Simulation summary

Formula & Symmetry & System & Method & Result \\
\hline
magnesium zinc telluride (MgZnTe2) & P3m1, no. 156 & -1.2% biaxial strain in the (0001) plane & PBEsol & V/N 30 Å³ per atom \\
intermetallic Y5Pb3 & P6_3/mcm, no. 193 & +3% biaxial strain in the (10-10) plane & optB86b-vdW & DOS within ~0.4 eV of EF 0.701 states/eV per atom \\